First-principles data

- orthorhombic BeSiCO [Pmm2]: MACE-MPA-0 (machine-learned potential) energy difference ΔE with respect to the I212121 ordered configuration -14.44 meV/atom
- GeSSe [C2], C2 order: r2SCAN meta-GGA (remark: doubtful: it includes the strain energy of another functional's geometry) energy difference ΔE with respect to the I212121 ordered configuration 1.236 meV/atom
- SnSSe [Cc]: MACE-MPA-0 (machine-learned potential) energy difference ΔE with respect to the I212121 ordered configuration 0.784 meV/atom